rev-vdW-DF2 predicts that Ru(tmm)(CO)3 adsorbed on Ru(0001) precovered with 7.5 NH per nm² (1.59 nm² cell, tmm: trimethylenemethane) has a q$_{ads}$ (Bader) of -1.40 e, a work function shift upon adsorption of 0.39 eV and a highest harmonic wavenumber of the adsorbate of 3118 cm^-1.